Q: What does TM give for V2Re2Se5Te3 [P3m1] (remark: doubtful)?
A: The magnetization M is 0.2 Bohr magnetons per atom.